With r2SCAN's bands fitted to HSE06's (with spin-orbit coupling), we obtain for Zn2Si2BiAs3 [C2] an energy gap Eg of the band structure used, at the HSE06+SOC level of 0.92 eV.
Calculations on a (11-21)-oriented Ba2 O1 Sb2 Zn2 surface [P63/mmc] with DFT-r2SCAN yield a surface formation energy of 0.67 J/m².
With r2SCAN+rVV10, we obtain for tetragonal sodium tantalate a calculated density of 7.12 g/cc, a formation energy with respect to competing phases of 11 meV/atom and an atomisation energy per atom of 6.51 eV per atom. Measurements on NaTaO3 (Pnma) find a density of 7.127 g/cm³ (single crystal).
With DFT-HSE06, we obtain for Ga2 Li1 Na1 O12 Si4 [C2] a lattice thermal conductivity along the most conductive direction at room temperature from the Boltzmann transport equation with HSE06 of 4.41 W m-1 K-1.